{"compound": "gallium(III) nitride", "space_group": "P6_3mc, #186", "system": "periodically ordered alloy containing 1 In_Ga per 6 Ga lattice sites, wurtzite structure, neutral Ga5InN6 cell of symmetry P31m, in shear on (10-10) along [-12-10], other stresses relaxed", "method": "r²SCAN", "separation of the gallium–nitrogen neighbours most extended by the load when sheared to 17.5% strain [Å]": 1.978, "separation of the gallium–nitrogen neighbours most extended by the load when sheared to 21% strain [Å]": 1.993, "separation of the gallium–nitrogen neighbours most extended by the load when sheared to 24.5% strain [Å]": 2.009, "separation of the gallium–nitrogen neighbours most extended by the load when sheared to 28% strain [Å]": 2.027, "separation of the gallium–nitrogen neighbours most extended by the load when sheared to 31.5% strain [Å]": 2.046}